Calculated properties

NaAlSiSe4 in I-4 | hybrid DFT (HSE06) | density: 3.395 g/cm³ | mean distance to the nearest neighbour: 2.380 Å | lattice constant a: 6.457 Å | lattice constant c: 9.243 Å | mean distance from the Se site to its 2 nearest neighbours: 2.338 Å
Zn2Hg2S3Te in R3m | hybrid DFT (HSE06) | calculated band gap: 0.53 eV
NiAs-type zirconium monotelluride | vdW-DF3-opt2 (remark: doubtful: it includes the strain energy of another functional's geometry) | energy relative to the I41md structure: 44.39 meV/atom
trigonal Hf2C in P-3m1, trigonal | DFT (PBEsol) | volume: 16.1 Å³ per atom
cubic MoRu in Pm-3m, cubic | hybrid DFT (HSE06) (remark: doubtful: the cell is unstable against strain in DFT) | elastic constant C11: 223.7 GPa | elastic constant C12: 309.9 GPa | elastic constant C44: 123.0 GPa
tetragonal ordered Ge0.875Si0.125 in P-4m2, tetragonal | DFT (LDA) (remark: doubtful: the gap is so narrow that the bands may be crossed or inverted) | calculated band gap: 0.11 eV
tetragonal Ta2MnCuPt12 in I4/mmm, tetragonal, +1% biaxial strain in the (001) plane | DFT (r2SCAN) | magnetic moment: 0.31 μB per atom
monoclinic PtAg2Sn4 in C2/m, monoclinic | r2SCAN+SOC | formation energy: -0.12 eV per atom
VAu in P21/m | RPA@r2SCAN (remark: doubtful: it includes the strain energy of another functional's geometry) | formation energy: -0.01 eV per atom
hexagonal Mg4IrAuIn2 in P-6m2, hexagonal | hybrid DFT (HSE06) | volume: 20.0 Å³ per atom
hexagonal NaLaNiCuAs2 in P-6m2, hexagonal, +1.6% biaxial strain in the (0001) plane, other dimensions held | DFT (PBEsol) | density of states within about 0.4 eV of the Fermi level: 0.561 states/eV per atom | energy relative to the unstrained cell: 6.941 meV/atom | mean in-plane stress, positive in tension: 3.332 GPa
tetragonal BeLi2F4 in I-42m, tetragonal | r2SCAN+D3(BJ) | electron effective mass: 0.73 electron masses
trigonal InSnCu2 in P-3m1, trigonal, P-3m1 order with 25% unlike pairs | DFT (LDA) | density of states within about 0.4 eV of the Fermi level: 0.344 states/eV per atom | energy relative to the P-3m1 order with 50% unlike pairs: 5.543 meV/atom
monoclinic Cu2CdSiSe2Te2 in C2, monoclinic | HSE12 | calculated band gap: 1.63 eV
TaW3S5Se3 in Cm, +1% biaxial strain in the (100) plane | rev-vdW-DF2 | calculated band gap: 0.00 eV
orthorhombic CaAlNO in Pca21, orthorhombic | SevenNet-l3i5 (machine-learned potential) | volume: 13.4 Å³ per atom
rhombohedral Au2InSn in R3m, rhombohedral | MACE-MPA-0 (machine-learned potential) | elastic Debye temperature: 95.17 K
trigonal Pb7Si2C3 in P3m1, trigonal | OFR2 | reflectance at 589 nm: 59.10 % | refractive index at 589 nm: 2.337 | extinction coefficient at 589 nm: 3.424 | refractive index at 193 nm: 1.145 | extinction coefficient at 193 nm: 1.932
C40 chromium disilicide in P6222, hexagonal, -0.75% biaxial strain in the (0001) plane | DFT (PBEsol) | calculated smallest direct gap: 0.566 eV; vs experiment: unstrained CrSi2 (P6222): smallest direct gap 0.67 eV (optical absorption)
hexagonal LiEuBi in P63/mmc, hexagonal, on the lattice of LiBaBi | DFT (r2SCAN) (remark: doubtful) | density of states within about 0.2 eV of the Fermi level: 0.248 states/eV per atom
tetragonal Hf5Mo2 in I4/mmm, tetragonal, on the lattice of Ti5Mo2 | hybrid DFT (HSE06) | calculated band gap: 0.00 eV
trigonal Ni4Cu5Sn3 in P3m1, trigonal | DFT (r2SCAN) | lattice constant a: 4.223 Å | lattice constant c: 10.33 Å | density: 9.456 g/cm³ | mean distance to the nearest neighbour: 2.559 Å | shortest distance from Cu to its first shell of neighbours: 2.541 Å | longest distance from Cu to its first shell of neighbours: 2.956 Å
orthorhombic Cd2GeSe4 in Aem2, orthorhombic | hybrid DFT (HSE06) | calculated band gap: 0.55 eV
triclinic ordered Sc0.4In0.2Ga0.4N in P-1, triclinic, P-1 order with 56% unlike pairs | PET-OMAD-S (machine-learned potential) | formation energy: -0.82 eV per atom